DFT results

We ran HSE06 on the (101) surface of MgCdSn2P4 in I-4 (ending in half a plane of P over Mg, from the bulk band edges) and found that its ionisation energy is 5.08 eV.
We ran r²SCAN on a (01-12) slab of trigonal SrCu2GeS4 in P3_221 (terminated by S over CuS, from the bulk band edges) and found that its ionisation energy is 5.19 eV.
When a (100) slab of monoclinic Sb2AsSe2 in C2/m (terminated by Se over Sb and As, from the bulk band edges) is calculated with HSE06, the ionisation energy is 5.02 eV.
When a (100) slab of orthorhombic LaZr2F11 (lanthanum zirconium fluoride) in Ibam (terminated by 2 F over ZrF, from the bulk band edges) is calculated with HSE06, the ionisation energy is 11.52 eV.
When the (001) surface of Ba4B2ON4 in Cmce (ending in Ba over 2 N, from the bulk band edges) is calculated with r²SCAN, the ionisation energy is 3.48 eV.
When a (001) slab of orthorhombic CdSiAsP in I2_12_12_1 (terminated by a half layer of As over CdSi, from the bulk band edges) is calculated with r²SCAN, the ionisation energy is 5.55 eV.
We ran r²SCAN on the (110) surface of Ag2CdSiO4 in I-4 (ending in half a plane of AgCd over O, from the bulk band edges) and found that its ionisation energy is 4.88 eV.
When the (100) surface of SrY2O4 in Pnma (ending in half a plane of Sr over O, from the bulk band edges) is calculated with HSE06, the ionisation energy is 4.50 eV.
We ran r2SCAN+rVV10 on a (100) slab of inverse perovskite potassium auride oxide (terminated by K2O over KAu, from the bulk band edges) and found that its ionisation energy is 2.65 eV.
We ran r²SCAN on a (110) slab of cubic ordered GaAs0.75P0.25 in P-43m (terminated by Ga2AsP over Ga2As2, from the bulk band edges) and found that its ionisation energy is 5.20 eV.
We ran HSE06 on a (11-1) slab of monoclinic Ba3Si2As4 in C2/c (terminated by Ba over As, from the bulk band edges) and found that its ionisation energy is 2.59 eV.
We ran r²SCAN on the (110) surface of La3NbO7 in Cmcm (ending in half a plane of O over 3 O, from the bulk band edges) and found that its ionisation energy is 6.29 eV.
We ran HSE06 on a (211) slab of cubic Ir3Si7 (iridium silicide) in Im-3m (terminated by 4 Si over 2 Si, from the bulk band edges) and found that its ionisation energy is 5.10 eV.
We ran r2SCAN+U on a (01-12) slab of rhombohedral CoSn(BO3)2 in R-3 (terminated by a half layer of B2O2 over 2 O, from the bulk band edges) and found that its ionisation energy is 7.79 eV.
We ran r2SCAN+rVV10 on a (011) slab of orthorhombic CsTmCdTe3 (cesium thulium cadmium telluride) in Cmcm (terminated by Cd over Te, from the bulk band edges) (remark: 4f levels left out) and found that its ionisation energy is 4.80 eV.
As measured, SnO2 (P42/mnm) has an ionisation energy of 7.9 eV (valence band maximum relative to vacuum). We ran r²SCAN on a (110) slab of rutile tin dioxide in P4_2/mnm (terminated by O over Sn2O2, from the bulk band edges) and found that its ionisation energy is 8.25 eV.
When the (132) surface of Mg2CdS3 in Fdd2 (ending in Mg2CdS3 over Mg2CdS3, from the bulk band edges) is calculated with r²SCAN, the ionisation energy is 6.66 eV.
When a (001) slab of tetragonal Sr3Sc2O5Te in P4/mmm (terminated by a half layer of Te over Sr, from the bulk band edges) is calculated with r²SCAN, the ionisation energy is 5.98 eV.
When a (10-1) slab of monoclinic Ba2YAg5S6 (barium yttrium silver sulfide) in C2/m (terminated by Ag over Ag, from the bulk band edges) is calculated with HSE06, the ionisation energy is 4.98 eV.
When a (110) slab of orthorhombic LaAuO3 (lanthanum gold oxide) in Pbcm (terminated by 2 O over La, from the bulk band edges) is calculated with r²SCAN, the ionisation energy is 4.85 eV.
When a (10-10) slab of hexagonal La3AuSiS7 in P6_3 (terminated by a half layer of Au over S, from the bulk band edges) is calculated with r²SCAN, the ionisation energy is 5.39 eV.
When a (001) slab of monoclinic strontium thiocyanate (Sr(SCN)2) in C2/c (terminated by N over C, from the bulk band edges) is calculated with r²SCAN, the ionisation energy is 7.10 eV.
We ran HSE06 on a (112) slab of tetragonal CaAg2ZrF8 (calcium silver zirconium fluoride) in I-4 (terminated by F over F and F, from the bulk band edges) and found that its ionisation energy is 7.55 eV.
We ran HSE06 on the (100) surface of NiNb2O6 in Pbcn (ending in O over Nb, from the bulk band edges) and found that its ionisation energy is 10.99 eV.
We ran r²SCAN on a (010) slab of orthorhombic BiMg2O2(PO4) in Cmcm (terminated by a half layer of O over BiMg2, from the bulk band edges) and found that its ionisation energy is 5.18 eV.
When a (010) slab of orthorhombic potassium tetrafluoroberyllate (K2BeF4) in Pnma (terminated by F over K2BeF2, from the bulk band edges) is calculated with r²SCAN, the ionisation energy is 8.36 eV.
When a (10-11) slab of rhombohedral KPO2NH in R-3 (terminated by O (out of O2N) over H, PNH, ON (out of O2N) and O, from the bulk band edges) is calculated with r²SCAN, the ionisation energy is 7.83 eV.
When a (10-10) slab of hexagonal Cs3Nb2Cl9 (cesium niobium chloride) in P6_3/mmc (terminated by a half layer of CsCl over 2 Cl, CsNb, Cl, 2 Cl, Cl, CsNb, 2 Cl and CsCl, from the bulk band edges) is calculated with HSE06, the ionisation energy is 4.51 eV.
When a (001) slab of orthorhombic gallium dibromide (GaBr2) in Pnna (terminated by 2 Br over GaBr2, from the bulk band edges) is calculated with r2SCAN+rVV10, the ionisation energy is 6.88 eV.
When the (011) surface of BaSrTa2O7 in Immm (ending in half a plane of Sr over 2 O, from the bulk band edges) is calculated with r²SCAN, the ionisation energy is 6.04 eV.
When the (111) surface of Ti6Ga2O in Fm-3m (ending in Ti3Ga over Ti3Ga, from the bulk band edges) is calculated with r²SCAN, the ionisation energy is 4.47 eV.
We ran HSE06 on a (001) slab of monoclinic C14H14MnN2O5S2 in C2/c (terminated by H (out of CHS) over a half layer of H, CS (out of CHS), H, C, 2 C, O, CH, C, HO, C, N, H, H, MnO, H, H, N, C, HO, C, CH, O, 2 C, C, H and CHS, from the bulk band edges) and found that its ionisation energy is 5.25 eV.